Simulation summary

Calculations on Li3H3I2ClBr3 (Cm) with DFT-LDA (remark: doubtful) yield a m_h* (harmonic average over directions) of 1.944 m_0.